We ran PBE0-D3(BJ)/SMD//B3LYP-D4 with no outer waters and a literature proton hydration energy on the aqueous half-reaction [Cu(C3H2O4)(H2O)3] + e⁻ ⇌ [Cu(C3H2O4)(H2O)2]⁻ + H2O (ligand, in any protonation state: malonate) (remark: the same calculation in ωB97M-V/SMD missed its lab check; the method's mean absolute error on like measurements is 0.38 V) and found that its standard reduction potential vs SHE is -0.16 V.

When the aqueous half-reaction [Cu(C4H13N3)(H2O)2]²⁺ + e⁻ ⇌ [Cu(C4H13N3)(H2O)]⁺ + H2O (ligand, in any protonation state: diethylenetriamine) is calculated with PBE0-D3(BJ)/SMD//B3LYP-D4 with no outer waters and a literature proton hydration energy (remark: the same calculation in ωB97M-V/SMD missed its lab check; the method's mean absolute error on like measurements is 0.38 V), the standard reduction potential vs SHE is -0.26 V.

We ran r²SCAN-D4/SMD//B3LYP-D4 with 12 explicit outer waters on the aqueous half-reaction [VO2(H2O)4]⁺ + e⁻ ⇌ [VO(OH)2(H2O)2] + H2O (remark: the method's mean absolute error on like measurements is 0.30 V) and found that its standard reduction potential vs SHE is 0.28 V.

When the aqueous half-reaction [Fe(NH3)5(H2O)]³⁺ + e⁻ ⇌ [Fe(NH3)5(H2O)]²⁺ is calculated with LC-ωPBE-D3(BJ)/SMD//B3LYP-D4 with no outer waters and a literature proton hydration energy (remark: the same calculation in ωB97M-V/SMD missed its lab check; the method's mean absolute error on like measurements is 0.44 V), the standard reduction potential vs SHE is 1.02 V.

When the aqueous half-reaction [CoCl(H2O)5]²⁺ + e⁻ ⇌ [CoCl(H2O)5]⁺ is calculated with PBE0-D3(BJ)/SMD//B3LYP-D4 with no outer waters and a literature proton hydration energy (remark: the same calculation in ωB97M-V/SMD missed its lab check; the method's mean absolute error on like measurements is 0.38 V), the standard reduction potential vs SHE is 2.47 V.

We ran ωB97M-V/C-PCM//B3LYP-D4 with no outer waters on the aqueous half-reaction [RuF(OH)3(H2O)2] + H⁺ + e⁻ ⇌ [RuF(OH)2(H2O)3] (remark: the same calculation in ωB97M-V/SMD missed its lab check) and found that its standard reduction potential vs SHE is 0.70 V.

When the electrochemical reduction of [SbF3(OH)3]⁻(aq) to [SbF3(OH)]⁻(aq) + 2 H2O by 2 e⁻ and 2 H⁺ is calculated with LC-ωPBE-D3(BJ)/SMD//B3LYP-D4 with no outer waters (remark: the same calculation in ωB97M-V/SMD missed its lab check; the method's mean absolute error on like measurements is 0.44 V), the standard reduction potential vs SHE is 0.49 V.

We ran PBE0-D3(BJ)/SMD//B3LYP-D4 with 12 explicit outer waters on the aqueous half-reaction [MnO4]⁻ + e⁻ ⇌ [MnO4]²⁻ (remark: the method's mean absolute error on like measurements is 0.19 V) and found that its standard reduction potential vs SHE is 1.20 V.

When the aqueous half-reaction [MoOCl(OH)3(H2O)]⁻ + e⁻ ⇌ [MoCl(OH)5]²⁻ is calculated with ωB97M-V/SMD//B3LYP-D4 with 12 explicit outer waters (remark: the method's mean absolute error on like measurements is 0.19 V), the standard reduction potential vs SHE is -0.61 V.

We ran ωB97M-V/SMD//B3LYP-D4 with 12 explicit outer waters on the aqueous half-reaction [MoF(OH)3(H2O)2] + e⁻ ⇌ [MoF(OH)3(H2O)2]⁻ (remark: the method's mean absolute error on like measurements is 0.19 V) and found that its standard reduction potential vs SHE is -0.33 V.

When the 1e⁻ reduction of aqueous [Mn(HO2)2(H2O)4]⁺ (ligand, in any protonation state: peroxide) is calculated with r²SCAN-D4/SMD//B3LYP-D4 with 12 explicit outer waters (remark: the method's mean absolute error on like measurements is 0.30 V), the standard reduction potential vs SHE is -0.15 V.

We ran r²SCAN-D4/SMD//B3LYP-D4 with 12 explicit outer waters on the aqueous half-reaction [Fe(OH)3(H2O)3] + H⁺ + e⁻ ⇌ [Fe(OH)2(H2O)4] (remark: the method's mean absolute error on like measurements is 0.30 V) and found that its standard reduction potential vs SHE is 0.03 V.

When the aqueous half-reaction [MoO3F(H2O)]⁻ + H2O + e⁻ ⇌ [MoOF(OH)4]²⁻ is calculated with ωB97M-V/SMD//B3LYP-D4 with no outer waters and a literature proton hydration energy (remark: this method missed its lab check; the method's mean absolute error on like measurements is 0.49 V), the standard reduction potential vs SHE is -0.75 V.

When the aqueous half-reaction [Pd(OH)4(H2O)2] + 2 H⁺ + 2 e⁻ ⇌ [Pd(OH)2(H2O)2] + 2 H2O is calculated with LC-ωPBE-D3(BJ)/SMD//B3LYP-D4 with no outer waters (remark: the same calculation in ωB97M-V/SMD missed its lab check; the method's mean absolute error on like measurements is 0.44 V), the standard reduction potential vs SHE is 1.71 V.

We ran PBE0-D3(BJ)/SMD//B3LYP-D4 with no outer waters and a literature proton hydration energy on the 1e⁻ reduction of aqueous [Co(SO4)(H2O)5]⁺ (ligand, in any protonation state: sulfate) (remark: the same calculation in ωB97M-V/SMD missed its lab check; the method's mean absolute error on like measurements is 0.38 V) and found that its standard reduction potential vs SHE is 2.30 V.

When the aqueous half-reaction [NiCl3(H2O)3] + e⁻ ⇌ [NiCl3(H2O)3]⁻ is calculated with LC-ωPBE-D3(BJ)/SMD//B3LYP-D4 with no outer waters and a literature proton hydration energy (remark: the same calculation in ωB97M-V/SMD missed its lab check; the method's mean absolute error on like measurements is 0.44 V; spin-contaminated), the standard reduction potential vs SHE is 2.04 V.

When the aqueous half-reaction [Co(C3H4N2)(H2O)5]³⁺ + e⁻ ⇌ [Co(C3H4N2)(H2O)5]²⁺ (ligand, in any protonation state: pyrazole) is calculated with ωB97M-V/SMD//B3LYP-D4 with no outer waters and a literature proton hydration energy (remark: this method missed its lab check; the method's mean absolute error on like measurements is 0.49 V), the standard reduction potential vs SHE is 2.63 V.

When the aqueous half-reaction [Cu(C3H4N2)2(H2O)3]²⁺ + e⁻ ⇌ [Cu(C3H4N2)2]⁺ + 3 H2O (ligand, in any protonation state: imidazole) is calculated with r²SCAN-D4/SMD//B3LYP-D4 with 12 explicit outer waters (remark: the method's mean absolute error on like measurements is 0.30 V), the standard reduction potential vs SHE is 0.14 V.

When the aqueous half-reaction [Fe(NH2OH)(H2O)5]³⁺ + e⁻ ⇌ [Fe(NH2OH)(H2O)5]²⁺ (ligand, in any protonation state: hydroxylamine) is calculated with ωB97M-V/SMD//B3LYP-D4 with no outer waters and a literature proton hydration energy (remark: this method missed its lab check; the method's mean absolute error on like measurements is 0.49 V), the standard reduction potential vs SHE is 1.58 V.

We ran ωB97M-V/C-PCM//B3LYP-D4 with no outer waters on the aqueous half-reaction [RuF2(OH)2(H2O)2] + H⁺ + e⁻ ⇌ [RuF2(OH)(H2O)3] (remark: the same calculation in ωB97M-V/SMD missed its lab check) and found that its standard reduction potential vs SHE is 0.86 V.

We ran ωB97M-V/C-PCM//B3LYP-D4 with no outer waters and a literature proton hydration energy on the aqueous half-reaction [Cu(C3H10N2)(H2O)3]²⁺ + e⁻ ⇌ [Cu(C3H10N2)(H2O)]⁺ + 2 H2O (ligand, in any protonation state: 1,3-diaminopropane) (remark: the same calculation in ωB97M-V/SMD missed its lab check; a structure keeps a stray imaginary mode) and found that its standard reduction potential vs SHE is 0.61 V.

When the aqueous half-reaction [SnF3(OH)3]²⁻ + 2 H⁺ + 2 e⁻ ⇌ [SnF3(OH)]²⁻ + 2 H2O is calculated with ωB97M-V/SMD//B3LYP-D4 with 12 explicit outer waters (remark: the method's mean absolute error on like measurements is 0.19 V), the standard reduction potential vs SHE is 0.01 V.

When the aqueous half-reaction [CeF4(H2O)4] + e⁻ ⇌ [CeF4(H2O)4]⁻ is calculated with PBE0-D3(BJ)/SMD//B3LYP-D4 with 12 explicit outer waters (remark: the method's mean absolute error on like measurements is 0.19 V), the standard reduction potential vs SHE is 1.01 V.

When the aqueous half-reaction [VO2Cl2]⁻ + H2O + e⁻ ⇌ [VOCl2(OH)2]²⁻ is calculated with r²SCAN-D4/SMD//B3LYP-D4 with no outer waters and a literature proton hydration energy (remark: the same calculation in ωB97M-V/SMD missed its lab check; the method's mean absolute error on like measurements is 0.26 V), the standard reduction potential vs SHE is -0.40 V.